DFT results

1. Pd<sub>6</sub>Ca<sub>2</sub>As<sub>3</sub> in P-62m, no. 189, (10-10) face, 12.6 Å thin film: hybrid DFT (HSE06) (remark: doubtful: it includes the strain energy of another functional's geometry) surface energy 0.87 J/m2
2. Cu<sub>3</sub>NiSc<sub>4</sub> in P4/mmm, no. 123, (110) face, 4.5 Å thin film: PET-OMat-S (machine-learned potential) surface energy 1.09 J/m2
3. Y6AsSe5 in C2/m, (010) surface, 6.0 Å film: hybrid DFT (HSE06) (remark: doubtful: it includes the strain energy of another functional's geometry) surface energy 0.87 J/m2
4. Sc<sub>2</sub>Sr<sub>2</sub>BaO<sub>6</sub> in I4/mmm, no. 139, (101) face, 4.0 Å thin film: HSEsol (remark: doubtful: it includes the strain energy of another functional's geometry) surface energy 0.78 J/m2
5. TiW in Cmme, (010) surface, 6.8 Å film: DFT (r2SCAN) surface energy 2.70 J/m2
6. Ir4Ni in I4/m, (100) surface, 14.9 Å film: vdW-DF3-opt2 (remark: doubtful: it includes the strain energy of another functional's geometry) surface energy 3.55 J/m2
7. Zn<sub>5</sub>Pd in Amm2, no. 38, (010) face, 7.0 Å thin film: MACE-MPA-0 (machine-learned potential) surface energy 0.89 J/m2
8. Ga<sub>2</sub>Mo<sub>2</sub>Ti in P4/mbm, no. 127, (100) face, 10.0 Å thin film: DFT (r2SCAN) surface energy 2.76 J/m2
9. NaCdAs in Pnma, (001) surface, 12.0 Å film: DFT (r2SCAN) surface energy 0.51 J/m2
10. LaMgNO in Pca2<sub>1</sub>, no. 29, (100) face, 11.4 Å thin film: DFT (r2SCAN) surface energy 0.86 J/m2
11. SrBaF<sub>2</sub> in R-3m, no. 166, (11-20) face, 11.0 Å thin film: DFT (LDA) (remark: doubtful: it includes the strain energy of another functional's geometry) surface energy 0.43 J/m2
12. RuTaTi<sub>4</sub> in C2/m, no. 12, (010) face, 11.1 Å thin film: DFT-PBEsol surface energy 2.23 J/m2
13. TiPdGe in P-6m2, (11-20) surface, 8.5 Å film: DFT (LDA) (remark: doubtful: it includes the strain energy of another functional's geometry) surface energy 2.02 J/m2
14. ZnIr<sub>2</sub>Zr in Fm-3m, no. 225, (110) face, 8.9 Å thin film: HSE12+SOC (remark: doubtful: it includes the strain energy of another functional's geometry) surface energy 2.39 J/m2
15. AuSrAs in P-6m2, no. 187, (11-20) face, 6.7 Å thin film: hybrid DFT (HSE06) (remark: doubtful: it includes the strain energy of another functional's geometry) surface energy 0.80 J/m2
16. NiHfGe<sub>2</sub> in P4/nmm, no. 129, (100) face, 9.5 Å thin film: DFT-PBEsol surface energy 1.84 J/m2
17. CoRh<sub>3</sub>Ru<sub>3</sub> in R3m, no. 160, (11-20) face, 4.0 Å thin film: MACE-MPA-0 (machine-learned potential) surface energy 2.50 J/m2
18. Cu<sub>2</sub>CaAs<sub>2</sub> in P4/nmm, no. 129, (100) face, 4.1 Å thin film: HSEsol (remark: doubtful: it includes the strain energy of another functional's geometry) surface energy 0.83 J/m2
19. GaBN2 in P3m1, (11-20) surface, 4.3 Å film: DFT-PBEsol surface energy 1.20 J/m2
20. IrTiSr in P4/nmm, no. 129, (100) face, 4.3 Å thin film: DFT (LDA) (remark: doubtful: it includes the strain energy of another functional's geometry) surface energy 1.41 J/m2
21. Fe2Co3Ni2 in C2/m, (100) surface, 11.5 Å film: MACE-MPA-0 (machine-learned potential) surface energy 2.60 J/m2
22. Sn<sub>4</sub>FeMn in I422, no. 97, (100) face, 12.9 Å thin film: DFT (r2SCAN) (remark: doubtful: it includes the strain energy of another functional's geometry) surface energy 0.86 J/m2
23. SnNi<sub>2</sub>Y<sub>2</sub> in Immm, no. 71, (010) face, 8.3 Å thin film: r²SCAN+rVV10 surface energy 1.48 J/m2
24. ZnBi2O6 in P-31m, (11-20) surface, 10.9 Å film: DFT (r2SCAN) surface energy 0.98 J/m2
25. Mg2Pd in I4/mcm, (101) surface, 8.4 Å film: DFT (r2SCAN) surface energy 1.09 J/m2
26. Ga<sub>2</sub>InRhSc<sub>4</sub> in R-3m, no. 166, (11-20) face, 7.1 Å thin film: DFT-PBEsol surface energy 1.24 J/m2
27. Al<sub>2</sub>B<sub>3</sub>P<sub>4</sub>As in R3m, no. 160, (11-20) face, 3.5 Å thin film: DFT (LDA) (remark: doubtful: it includes the strain energy of another functional's geometry) surface energy 0.77 J/m2
28. LaSc2Ga2 in I4/mmm, (100) surface, 6.6 Å film: DFT (LDA) (remark: doubtful: it includes the strain energy of another functional's geometry) surface energy 1.39 J/m2
29. Ba<sub>2</sub>SeTe in R-3m, no. 166, (11-20) face, 4.8 Å thin film: DFT-PBEsol surface energy 0.48 J/m2
30. Zn<sub>2</sub>TlCsSb<sub>2</sub> in P-3m1, no. 164, (11-20) face, 4.5 Å thin film: DFT (LDA) (remark: doubtful: it includes the strain energy of another functional's geometry) surface energy 0.44 J/m2
31. In<sub>3</sub>ZrHf<sub>2</sub> in Cmmm, no. 65, (010) face, 13.1 Å thin film: SOGGA (remark: doubtful: it includes the strain energy of another functional's geometry) surface energy 1.60 J/m2
32. LaZnGa3 in P21/m, (001) surface, 17.1 Å film: HISS (remark: doubtful: it includes the strain energy of another functional's geometry) surface energy 0.96 J/m2